First-principles data

Crystal & Space group & System & Method & Remark & Result & experiment \\
\hline
tetragonal In$_2$AlAs$_3$(100) slab & I$\bar{4}$m2 & thickness t = 6.3 Å & HSE06@PBE & - & ionization potential (IP) 5.33 eV & - \\
triclinic Zn$_4$Hg$_5$S$_3$Te$_6$ & P1 & - & PET-OMat-S (machine-learned potential) & - & heat of formation -0.29 eV per atom & - \\
monoclinic CsSrGa$_4$H$_4$ & P2/m & neutral C interstitial, 40-atom host supercell & GGA-PBEsol & - & DOS near E$_F$ (about ±0.4 eV) 0.130 states/eV per atom & - \\
orthorhombic C & Fmmm & B at a substitutional site, site fraction 1/64 & r²SCAN & - & computed energy gap between occupied and unoccupied states 0.000 eV & - \\
trigonal PtSeTe(11$\bar{2}$0) slab & P3m1 & thickness t = 9.8 Å & GGA-PBE & - & average nearest-neighbor distance ⟨d$_{NN}$⟩ 2.528 Å; slab thickness between the outermost nuclei 8.092 Å; shortest interatomic distance 2.425 Å & - \\
rhombohedral ordered YSc$_{0.5}$In$_{0.5}$N$_2$ & R3m & C incorporated on the N sublattice (next to 3 In and 3 Y), 6.25% C-doped & GGA-PBEsol & - & cell length a 3.362 Å; c lattice constant 32.27 Å; average distance from the dopant site to its 6 nearest neighbors 2.359 Å; per-atom volume change ΔV/V$_0$ 0.716 % & - \\
CrCS & Pmn21 & (100) surface, 5.8 Å film & r²SCAN & doubtful: the cells may differ in a second way, such as a distortion that only some of them made, so their differences needn't come from the stated change & DOS near E$_F$ (about ±0.2 eV) 0.276 states/eV per atom; spin polarization near the Fermi level 5.25 %; highest spin moment of any atom 2.158 μ_B & - \\
In2AlBP4 & Cm & - & r²SCAN & - & bulk modulus B$_0$ 83 GPa & - \\
trigonal kalsilite (KAlSiO$_4$) & - & In incorporated on the Si sublattice, site fraction 1/6 & GGA-PBEsol & - & substitution energy E$_{sub}$ 7.93 eV & - \\
Ni2GeSi & P21/m & (001) surface, 11.5 Å film & GGA-PBE & - & average nearest-neighbor distance ⟨d$_{NN}$⟩ 2.313 Å; slab thickness between the outermost nuclei 10.46 Å; shortest interatomic distance 2.270 Å & - \\
CdI2 & R3m & - & SevenNet-l3i5 (machine-learned potential) & doubtful: it includes the strain energy of another functional's geometry & heat of formation -0.69 eV per atom & CdI2 (phase not stated): formation enthalpy = -203 kJ/mol (298 K) \\
rhombohedral TiAlC$_2$ & R$\bar{3}$m & S incorporated on the C sublattice, site fraction 1/14 & MACE-MPA-0 (machine-learned potential) & - & substitution energy E$_{sub}$ -1.70 eV & - \\
In2Ga2AlP5 & R3m & - & GGA-PBE & - & C13 34.81 GPa; C33 143.2 GPa; C44 34.84 GPa; Hill-averaged Poisson ratio 0.258; Vickers hardness (empirical model) 6.027 GPa; longitudinal wave velocity of the polycrystalline aggregate 5.548 km/s & - \\
W & Im-3m & (111) surface, 5.5 Å film & revPBE & doubtful: it includes the strain energy of another functional's geometry & E$_{surf}$ 3.44 J/m² & W (Im-3m): mean surface energy = 2.9 J/m² (crystal-vapor) \\
MoSe$_2$ & - & neutral Se antisite on the Mo site in a sheet, 36-atom host supercell & HSE & - & ionization potential (IP) 5.32 eV & - \\
rock salt CsCl(001) slab & Fm$\bar{3}$m & thickness t = 13.8 Å & HSE06@PBE & - & computed bandgap 5.94 eV & bulk CsCl (Pm-3m): band gap = 8.2 eV \\